Computed values

With r²SCAN+rVV10, we obtain for the (111) surface of Ta2MoAu in Fm-3m an E_vac − EF of 4.26 eV.
With DFT (r2SCAN), we obtain for the (001) facet of BaPbP in P4/nmm an E_vac − EF of 2.97 eV.
Calculations on the (110) facet of PdCd in P4/mmm with DFT-PBE yield an E_vac − EF of 4.19 eV.
Calculations on the (010) surface of marcasite FeTe2 in Pnnm (no spin) with r²SCAN+rVV10 yield an E_vac − EF of 4.87 eV.
With DFT (r2SCAN), we obtain for the (101) facet of SrPd2As2 in I4/mmm an E_vac − EF of 4.60 eV.
Calculations on the (110) facet of HfZrReCu in F-43m with r²SCAN+rVV10 yield an E_vac − EF of 4.19 eV.
Calculations on the (001) surface of RbPd2P2 in I4/mmm with DFT (r2SCAN) yield an E_vac − EF of 0.96 eV.
Calculations on the (301) surface of PbSe2 in I4/mcm with r²SCAN+rVV10 yield an E_vac − EF of 5.08 eV.
Calculations on the (11-22) facet of ThAuSi in P-6m2 with r²SCAN+rVV10 yield an E_vac − EF of 3.62 eV.
Calculations on the (11-20) facet of WC-type TaAs with r²SCAN+rVV10 yield an E_vac − EF of 4.37 eV.
With DFT-PBE, we obtain for the (010) facet of NaTa3N5 in Cmcm an E_vac − EF of 2.17 eV.
Calculations on the (001) facet of La2PdAu in P21/m with DFT (r2SCAN) yield an E_vac − EF of 2.58 eV.
Calculations on the (110) facet of MoSi2-type Ti2Pd with r²SCAN+rVV10 yield an E_vac − EF of 4.18 eV.
With DFT-PBE, we obtain for the (001) facet of LaAu in Pnma an E_vac − EF of 2.89 eV.
Calculations on the (110) surface of NaLiPtSn in F-43m with DFT (r2SCAN) yield an E_vac − EF of 2.77 eV.
Calculations on the (111) facet of CsCl-type CaPd with r²SCAN+rVV10 yield an E_vac − EF of 3.16 eV.